Simulation summary

1. Pd₄Au₃Bi (I4/mmm): r²SCAN mean Bader charge on palladium atoms -0.04 e, mean Bader charge on gold atoms -0.18 e, mean Bader charge on bismuth atoms 0.72 e
2. Sr₃Ga₂ZrO₈ (P3̄m1): r2SCAN shifted to the HSE06 gap static refractive index n(0) 1.86, electronic part of the relative permittivity (εel) 3.46, n(589 nm) 1.89, Δn(λ → ∞) 0.069, refractive-index anisotropy at 589 nm 0.072, Abbe number 40
3. Y2CuAuSi2 (P-6m2): r²SCAN atomic volume 19.8 Å^3/atom
4. TlCuCoCl₄ (I4̄): r2SCAN+U+rVV10 shifted to the HSE06 gap RI at 589 nm (polarization ⊥ c) 1.99, c-axis refractive index at 589 nm 1.87
5. WMnRh2 (I4/mmm): r²SCAN Fermi-level density of states 0.51 per eV per atom
6. Rh3Ga (Imm2): HSE computed VBM–CBM gap 0.00 eV
7. Rb₂OsBr₄Cl₂ (C2/m): r2SCAN+rVV10 computed lowest direct bandgap 0.49 eV, computed electronic band gap Eg with SOC included 0.44 eV
8. Ba₂PdAg (Fm3̄m): r²SCAN nearest-neighbour Ba–Ag distance 3.43 angstrom, nearest-neighbour Ba–Pd distance 3.43 angstrom
9. layered perovskite Rb₂MgF₄: r²SCAN electron density-of-states effective mass 0.52 m_0, conduction-band effective DOS at 300 K 9.3e+18 per cm³, energy separation to the next conduction band 1.82 eV, valence-band hole effective mass 11 m_0, hole DOS mass mdh 16 m_0, valence-band effective DOS at 300 K 1.6e+21 per cm³
10. Sb₅O₇F (C2/m): r2SCAN+rVV10 electric field gradient Vzz at F 9.02 ×10²¹ V/m², EFG asymmetry (F) 0.07
11. HgNpSnBr₆ (P312): r2SCAN+rVV10 nearest-neighbour Np–Br distance 2.78 angstrom, nearest-neighbour Sn–Br distance 2.96 angstrom, nearest-neighbour Hg–Br distance 3.42 angstrom
12. NiIrPt (P4mm): r²SCAN mean Bader charge on nickel atoms 0.41 e, mean Bader charge on iridium atoms -0.04 e, mean Bader charge on platinum atoms -0.37 e
13. Rb₃PaSe₈ (I4̄2m): r2SCAN+rVV10 heat of formation -1.10 eV atom⁻¹
14. Ti₃AlO (Pm3̄m): r²SCAN 3d-projected local density of states at the Fermi level per eV per titanium atom 1.47, 3p-projected local density of states at the Fermi level per eV per aluminum atom 0.13, 2p-projected local density of states at the Fermi level per eV per oxygen atom 0.096
15. V₂SiO₄ (Pnma): r2SCAN+U me*[001] 0.50 m_0, electron effective mass along [010] 0.51 m_0, electron effective mass along a 0.52 m_0
16. LaAg₇Zn₅ (Imm2): r²SCAN absorptive part of the interband relative permittivity at 3 eV 6.0, absorptive part of the interband relative permittivity at 5 eV 5.2